{"compound": "isolated neutral N–Kr diatomic system", "system": "lowest-energy state found, with respect to the isolated atoms", "method": "scalar-relativistic ωB97M-V", "remark": "not checked against measurements", "pair interaction energy at an interatomic distance of 0.4 Å [eV]": 1028.3, "pair interaction energy at an interatomic distance of 0.45 Å [eV]": 743.6, "pair interaction energy at an interatomic distance of 0.5 Å [eV]": 551.7, "pair interaction energy at an interatomic distance of 0.6 Å [eV]": 324.7, "pair interaction energy at an interatomic distance of 0.7 Å [eV]": 200.4, "pair interaction energy at an interatomic distance of 0.8 Å [eV]": 123.2}
{"compound": "isolated neutral Co–Ir diatomic system", "system": "lowest-energy state found, with respect to the isolated atoms", "method": "scalar-relativistic PBE0", "remark": "not checked against measurements; lacks spin-orbit coupling, which matters here", "pair interaction energy at an interatomic distance of 1 Å [eV]": 139.7, "pair interaction energy at an interatomic distance of 1.1 Å [eV]": 83.10, "pair interaction energy at an interatomic distance of 1.2 Å [eV]": 49.40, "pair interaction energy at an interatomic distance of 1.3 Å [eV]": 29.10, "pair interaction energy at an interatomic distance of 1.4 Å [eV]": 16.77, "pair interaction energy at an interatomic distance of 1.5 Å [eV]": 9.147}
{"compound": "isolated neutral Sc–Mn diatomic system", "system": "lowest-energy state found, with respect to the isolated atoms", "method": "scalar-relativistic MP2", "remark": "not checked against measurements", "pair interaction energy at an interatomic distance of 0.25 Å [eV]": 6149.6, "pair interaction energy at an interatomic distance of 0.3 Å [eV]": 3960.5, "pair interaction energy at an interatomic distance of 0.35 Å [eV]": 2648.6, "pair interaction energy at an interatomic distance of 0.4 Å [eV]": 1846.1, "pair interaction energy at an interatomic distance of 0.45 Å [eV]": 1338.5, "pair interaction energy at an interatomic distance of 0.5 Å [eV]": 998.6}
{"compound": "an isolated pair of neutral Co and Hf atoms", "system": "lowest electronic state found, relative to the separate atoms", "method": "scalar-relativistic CCSD(T)", "remark": "not checked against measurements; lacks spin-orbit coupling, which matters here", "pair interaction energy at an interatomic distance of 1.3 Å [eV]": 21.66, "pair interaction energy at an interatomic distance of 1.4 Å [eV]": 10.80, "pair interaction energy at an interatomic distance of 1.5 Å [eV]": 4.580, "pair interaction energy at an interatomic distance of 1.6 Å [eV]": 1.061}
{"compound": "an isolated pair of neutral Na and I atoms", "system": "lowest electronic state found, relative to the separate atoms", "method": "scalar-relativistic CCSD(T)", "remark": "not checked against measurements", "pair interaction energy at an interatomic distance of 0.2 Å [eV]": 10342.4, "pair interaction energy at an interatomic distance of 0.25 Å [eV]": 6377.9, "pair interaction energy at an interatomic distance of 0.3 Å [eV]": 4240.2, "pair interaction energy at an interatomic distance of 0.35 Å [eV]": 2961.7, "pair interaction energy at an interatomic distance of 0.4 Å [eV]": 2106.4, "pair interaction energy at an interatomic distance of 0.5 Å [eV]": 1125.2}
{"compound": "isolated neutral S–Ga diatomic system", "system": "lowest-energy state found, with respect to the isolated atoms", "method": "scalar-relativistic MP2", "remark": "not checked against measurements", "pair interaction energy at an interatomic distance of 1.1 Å [eV]": 45.20, "pair interaction energy at an interatomic distance of 1.2 Å [eV]": 28.34, "pair interaction energy at an interatomic distance of 1.3 Å [eV]": 16.81, "pair interaction energy at an interatomic distance of 1.4 Å [eV]": 8.991, "pair interaction energy at an interatomic distance of 1.5 Å [eV]": 3.799, "pair interaction energy at an interatomic distance of 1.6 Å [eV]": 0.454}
{"compound": "an isolated pair of neutral Mg and Au atoms", "system": "lowest electronic state found, relative to the separate atoms", "method": "scalar-relativistic MP2", "remark": "not checked against measurements", "pair interaction energy at an interatomic distance of 0.6 Å [eV]": 784.6, "pair interaction energy at an interatomic distance of 0.7 Å [eV]": 464.6, "pair interaction energy at an interatomic distance of 0.8 Å [eV]": 288.0, "pair interaction energy at an interatomic distance of 0.9 Å [eV]": 183.7, "pair interaction energy at an interatomic distance of 1 Å [eV]": 119.2, "pair interaction energy at an interatomic distance of 1.1 Å [eV]": 77.13}
{"compound": "isolated neutral Rb–Xe diatomic system", "system": "lowest-energy state found, with respect to the isolated atoms", "method": "scalar-relativistic Hartree-Fock", "remark": "not checked against measurements", "pair interaction energy at an interatomic distance of 2.2 Å [eV]": 7.890, "pair interaction energy at an interatomic distance of 2.4 Å [eV]": 4.479, "pair interaction energy at an interatomic distance of 2.6 Å [eV]": 2.540, "pair interaction energy at an interatomic distance of 2.8 Å [eV]": 1.450, "pair interaction energy at an interatomic distance of 3 Å [eV]": 0.845, "pair interaction energy at an interatomic distance of 3.25 Å [eV]": 0.453}
{"compound": "isolated neutral Tc–Pt diatomic system", "system": "lowest-energy state found, with respect to the isolated atoms", "method": "scalar-relativistic r²SCAN", "remark": "not checked against measurements", "pair interaction energy at an interatomic distance of 0.4 Å [eV]": 7634.7, "pair interaction energy at an interatomic distance of 0.45 Å [eV]": 5306.7, "pair interaction energy at an interatomic distance of 0.5 Å [eV]": 3764.8, "pair interaction energy at an interatomic distance of 0.6 Å [eV]": 2044.5, "pair interaction energy at an interatomic distance of 0.7 Å [eV]": 1179.7, "pair interaction energy at an interatomic distance of 0.8 Å [eV]": 690.8}
{"compound": "an isolated pair of neutral Re and Pt atoms", "system": "lowest electronic state found, relative to the separate atoms", "method": "scalar-relativistic ωB97M-V", "remark": "not checked against measurements; lacks spin-orbit coupling, which matters here", "pair interaction energy at an interatomic distance of 1.8 Å [eV]": 3.724, "pair interaction energy at an interatomic distance of 2 Å [eV]": -0.886, "pair interaction energy at an interatomic distance of 2.2 Å [eV]": -2.305}
{"compound": "isolated neutral N–Ni diatomic system", "system": "lowest-energy state found, with respect to the isolated atoms", "method": "scalar-relativistic LDA", "remark": "not checked against measurements", "pair interaction energy at an interatomic distance of 0.4 Å [eV]": 782.6, "pair interaction energy at an interatomic distance of 0.45 Å [eV]": 552.4, "pair interaction energy at an interatomic distance of 0.5 Å [eV]": 386.9, "pair interaction energy at an interatomic distance of 0.6 Å [eV]": 195.1, "pair interaction energy at an interatomic distance of 0.7 Å [eV]": 103.1, "pair interaction energy at an interatomic distance of 0.8 Å [eV]": 56.43}
{"compound": "isolated neutral B–Cl diatomic system", "system": "lowest-energy state found, with respect to the isolated atoms", "method": "scalar-relativistic MP2", "remark": "not checked against measurements", "pair interaction energy at an interatomic distance of 0.3 Å [eV]": 923.4, "pair interaction energy at an interatomic distance of 0.35 Å [eV]": 642.1, "pair interaction energy at an interatomic distance of 0.4 Å [eV]": 458.4, "pair interaction energy at an interatomic distance of 0.45 Å [eV]": 336.3, "pair interaction energy at an interatomic distance of 0.5 Å [eV]": 253.6, "pair interaction energy at an interatomic distance of 0.6 Å [eV]": 155.9}
{"compound": "isolated neutral V–Rb diatomic system", "system": "lowest-energy state found, with respect to the isolated atoms", "method": "scalar-relativistic Hartree-Fock", "remark": "not checked against measurements", "pair interaction energy at an interatomic distance of 0.6 Å [eV]": 840.3, "pair interaction energy at an interatomic distance of 0.7 Å [eV]": 515.6, "pair interaction energy at an interatomic distance of 0.8 Å [eV]": 322.9, "pair interaction energy at an interatomic distance of 0.9 Å [eV]": 205.2, "pair interaction energy at an interatomic distance of 1 Å [eV]": 134.1, "pair interaction energy at an interatomic distance of 1.1 Å [eV]": 89.66}
{"compound": "isolated neutral Ca–Ru diatomic system", "system": "lowest-energy state found, with respect to the isolated atoms", "method": "scalar-relativistic ωB97M-V", "remark": "not checked against measurements", "pair interaction energy at an interatomic distance of 0.6 Å [eV]": 884.4, "pair interaction energy at an interatomic distance of 0.7 Å [eV]": 524.0, "pair interaction energy at an interatomic distance of 0.8 Å [eV]": 304.2, "pair interaction energy at an interatomic distance of 0.9 Å [eV]": 179.5, "pair interaction energy at an interatomic distance of 1 Å [eV]": 108.6, "pair interaction energy at an interatomic distance of 1.1 Å [eV]": 66.83}
{"compound": "isolated neutral P–Br diatomic system", "system": "lowest-energy state found, with respect to the isolated atoms", "method": "scalar-relativistic PBE0", "remark": "not checked against measurements", "pair interaction energy at an interatomic distance of 1.8 Å [eV]": -1.054, "pair interaction energy at an interatomic distance of 2 Å [eV]": -2.737}
{"compound": "isolated neutral Mn–Mo diatomic system", "system": "lowest-energy state found, with respect to the isolated atoms", "method": "scalar-relativistic PBE0", "remark": "not checked against measurements", "pair interaction energy at an interatomic distance of 0.6 Å [eV]": 960.5, "pair interaction energy at an interatomic distance of 0.7 Å [eV]": 525.9, "pair interaction energy at an interatomic distance of 0.8 Å [eV]": 289.7, "pair interaction energy at an interatomic distance of 0.9 Å [eV]": 164.4, "pair interaction energy at an interatomic distance of 1 Å [eV]": 95.34, "pair interaction energy at an interatomic distance of 1.1 Å [eV]": 55.56}
{"compound": "isolated neutral N–Rh diatomic system", "system": "lowest-energy state found, with respect to the isolated atoms", "method": "scalar-relativistic r²SCAN", "remark": "not checked against measurements", "pair interaction energy at an interatomic distance of 0.15 Å [eV]": 10327.8, "pair interaction energy at an interatomic distance of 0.2 Å [eV]": 6065.8, "pair interaction energy at an interatomic distance of 0.25 Å [eV]": 3803.6, "pair interaction energy at an interatomic distance of 0.3 Å [eV]": 2482.2, "pair interaction energy at an interatomic distance of 0.35 Å [eV]": 1685.3, "pair interaction energy at an interatomic distance of 0.4 Å [eV]": 1188.2}
{"compound": "isolated neutral Mg–P diatomic system", "system": "lowest-energy state found, with respect to the isolated atoms", "method": "scalar-relativistic PBE0", "remark": "not checked against measurements", "pair interaction energy at an interatomic distance of 1.5 Å [eV]": 8.771, "pair interaction energy at an interatomic distance of 1.6 Å [eV]": 5.744, "pair interaction energy at an interatomic distance of 1.8 Å [eV]": 1.929, "pair interaction energy at an interatomic distance of 2 Å [eV]": 0.192, "pair interaction energy at an interatomic distance of 2.2 Å [eV]": -0.422}
{"compound": "an isolated pair of neutral Co and Re atoms", "system": "lowest electronic state found, relative to the separate atoms", "method": "scalar-relativistic MP2", "remark": "not checked against measurements; lacks spin-orbit coupling, which matters here; less sure, as one determinant describes the pair poorly; far from CCSD(T), as second order isn't enough", "pair interaction energy at an interatomic distance of 1.6 Å [eV]": 1.000}
{"compound": "isolated neutral He–Rh diatomic system", "system": "lowest-energy state found, with respect to the isolated atoms", "method": "scalar-relativistic CCSD(T)", "remark": "not checked against measurements", "pair interaction energy at an interatomic distance of 0.7 Å [eV]": 65.68, "pair interaction energy at an interatomic distance of 0.8 Å [eV]": 39.35, "pair interaction energy at an interatomic distance of 0.9 Å [eV]": 23.80, "pair interaction energy at an interatomic distance of 1 Å [eV]": 14.31, "pair interaction energy at an interatomic distance of 1.1 Å [eV]": 8.502, "pair interaction energy at an interatomic distance of 1.2 Å [eV]": 5.003}
{"compound": "isolated neutral Al–Y diatomic system", "system": "lowest-energy state found, with respect to the isolated atoms", "method": "scalar-relativistic MP2", "remark": "not checked against measurements; less sure, as one determinant describes the pair poorly", "pair interaction energy at an interatomic distance of 2.4 Å [eV]": -0.476}
{"compound": "isolated neutral Ti–Cr diatomic system", "system": "lowest-energy state found, with respect to the isolated atoms", "method": "scalar-relativistic CCSD(T)", "remark": "not checked against measurements", "pair interaction energy at an interatomic distance of 1.2 Å [eV]": 16.71, "pair interaction energy at an interatomic distance of 1.3 Å [eV]": 8.396, "pair interaction energy at an interatomic distance of 1.8 Å [eV]": -0.611}
{"compound": "an isolated pair of neutral Y and Tl atoms", "system": "lowest electronic state found, relative to the separate atoms", "method": "scalar-relativistic LDA", "remark": "not checked against measurements; lacks spin-orbit coupling, which matters here", "pair interaction energy at an interatomic distance of 1.1 Å [eV]": 176.8, "pair interaction energy at an interatomic distance of 1.2 Å [eV]": 117.0, "pair interaction energy at an interatomic distance of 1.3 Å [eV]": 78.59, "pair interaction energy at an interatomic distance of 1.4 Å [eV]": 53.28, "pair interaction energy at an interatomic distance of 1.5 Å [eV]": 36.24, "pair interaction energy at an interatomic distance of 1.6 Å [eV]": 24.57}
{"compound": "an isolated pair of neutral Sc and Tl atoms", "system": "lowest electronic state found, relative to the separate atoms", "method": "scalar-relativistic ωB97M-V", "remark": "not checked against measurements", "pair interaction energy at an interatomic distance of 0.3 Å [eV]": 9612.7, "pair interaction energy at an interatomic distance of 0.35 Å [eV]": 6454.9, "pair interaction energy at an interatomic distance of 0.4 Å [eV]": 4441.0, "pair interaction energy at an interatomic distance of 0.45 Å [eV]": 3140.3, "pair interaction energy at an interatomic distance of 0.5 Å [eV]": 2287.5, "pair interaction energy at an interatomic distance of 0.6 Å [eV]": 1291.2}
{"compound": "an isolated pair of neutral Y and I atoms", "system": "lowest electronic state found, relative to the separate atoms", "method": "scalar-relativistic LDA", "remark": "not checked against measurements", "pair interaction energy at an interatomic distance of 0.8 Å [eV]": 610.3, "pair interaction energy at an interatomic distance of 0.9 Å [eV]": 386.9, "pair interaction energy at an interatomic distance of 1 Å [eV]": 256.6, "pair interaction energy at an interatomic distance of 1.1 Å [eV]": 175.1, "pair interaction energy at an interatomic distance of 1.2 Å [eV]": 120.9, "pair interaction energy at an interatomic distance of 1.3 Å [eV]": 83.48}
{"compound": "system of two uncharged Rh atoms in free space", "system": "lowest-energy state found, with respect to the isolated atoms", "method": "scalar-relativistic CCSD(T)", "remark": "not checked against measurements", "pair interaction energy at an interatomic distance of 1.6 Å [eV]": 6.989, "pair interaction energy at an interatomic distance of 1.8 Å [eV]": 0.203, "pair interaction energy at an interatomic distance of 2 Å [eV]": -1.768, "pair interaction energy at an interatomic distance of 2.2 Å [eV]": -2.254}
{"compound": "isolated neutral Mg–Hg diatomic system", "system": "lowest-energy state found, with respect to the isolated atoms", "method": "scalar-relativistic MP2", "remark": "not checked against measurements", "pair interaction energy at an interatomic distance of 1.2 Å [eV]": 55.07, "pair interaction energy at an interatomic distance of 1.3 Å [eV]": 37.00, "pair interaction energy at an interatomic distance of 1.4 Å [eV]": 25.35, "pair interaction energy at an interatomic distance of 1.5 Å [eV]": 17.57, "pair interaction energy at an interatomic distance of 1.6 Å [eV]": 12.29, "pair interaction energy at an interatomic distance of 1.8 Å [eV]": 6.120}
{"compound": "isolated neutral Nb–W diatomic system", "system": "lowest-energy state found, with respect to the isolated atoms", "method": "scalar-relativistic Hartree-Fock", "remark": "not checked against measurements", "pair interaction energy at an interatomic distance of 0.35 Å [eV]": 10187.0, "pair interaction energy at an interatomic distance of 0.4 Å [eV]": 6990.0, "pair interaction energy at an interatomic distance of 0.45 Å [eV]": 4900.2, "pair interaction energy at an interatomic distance of 0.5 Å [eV]": 3450.5, "pair interaction energy at an interatomic distance of 0.6 Å [eV]": 1819.3, "pair interaction energy at an interatomic distance of 0.7 Å [eV]": 1038.6}
{"compound": "isolated neutral N–Mg diatomic system", "system": "lowest-energy state found, with respect to the isolated atoms", "method": "scalar-relativistic r²SCAN", "remark": "not checked against measurements", "pair interaction energy at an interatomic distance of 0.7 Å [eV]": 81.77, "pair interaction energy at an interatomic distance of 0.8 Å [eV]": 52.49, "pair interaction energy at an interatomic distance of 0.9 Å [eV]": 35.24, "pair interaction energy at an interatomic distance of 1 Å [eV]": 24.06, "pair interaction energy at an interatomic distance of 1.1 Å [eV]": 16.23, "pair interaction energy at an interatomic distance of 1.2 Å [eV]": 10.57}
{"compound": "isolated neutral Cl–Br diatomic system", "system": "lowest-energy state found, with respect to the isolated atoms", "method": "scalar-relativistic Hartree-Fock", "remark": "not checked against measurements", "pair interaction energy at an interatomic distance of 1.8 Å [eV]": 1.082, "pair interaction energy at an interatomic distance of 2 Å [eV]": -0.549}
{"compound": "isolated neutral S–Ru diatomic system", "system": "lowest-energy state found, with respect to the isolated atoms", "method": "scalar-relativistic PBE0", "remark": "not checked against measurements", "pair interaction energy at an interatomic distance of 2 Å [eV]": -3.947}
{"compound": "isolated neutral K–Bi diatomic system", "system": "lowest-energy state found, with respect to the isolated atoms", "method": "scalar-relativistic PBE0", "remark": "not checked against measurements; lacks spin-orbit coupling, which matters here", "pair interaction energy at an interatomic distance of 1.8 Å [eV]": 10.80, "pair interaction energy at an interatomic distance of 2 Å [eV]": 5.413, "pair interaction energy at an interatomic distance of 2.2 Å [eV]": 2.795, "pair interaction energy at an interatomic distance of 2.4 Å [eV]": 1.135, "pair interaction energy at an interatomic distance of 2.6 Å [eV]": 0.127, "pair interaction energy at an interatomic distance of 2.8 Å [eV]": -0.529}